DFT results

A C atom (in a molecule with no bond to the surface; bonded to H, O and C) of intact adsorbed MeCHO on α-cristobalite SiO2(101) with 4.9 single silanols per nm² (coverage 0.61 per nm²) was studied in r2SCAN on r2SCAN+rVV10 geometries (remark: at best metastable, as a reacted form is lower; less sure, as electrons probably drifted into a level that the hole pulls down), where its q_Bader(C) with the core hole (hole charge included) equals 0.00 e and its core-hole-induced increase in the adsorbate's Bader electron count (overestimates CT) equals 0.21.
A C atom (bonded to 3 H and In; one of 3 alike) of intact adsorbed InMe3 on (2×2)-O_hcp/Ru(0001) at θ_O = 0.25 (adsorption density 0.99 nm⁻²) was studied in r2SCAN on r2SCAN+rVV10 geometries (remark: at best metastable, as a reacted form is lower), where its initial-state Bader charge of C (no core hole) equals -0.37 e, its q_Bader(C) with the core hole (hole charge included) equals -1.19 e and its core-hole-induced increase in the adsorbate's Bader electron count (overestimates CT) equals 0.46.
A C atom (in C4H4S; bonded to H, C and S, and to Mo of the surface) of reacted thiophene (rearranged) on bare Mo(110) (coverage 0.89 per nm²) was studied in r2SCAN on r2SCAN+rVV10 geometries (remark: other products may be lower), where its initial-state Bader charge of C (no core hole) equals -0.34 e, its q_Bader(C) with the core hole (hole charge included) equals -1.25 e and its core-hole-induced increase in the adsorbate's Bader electron count (overestimates CT) equals 0.88.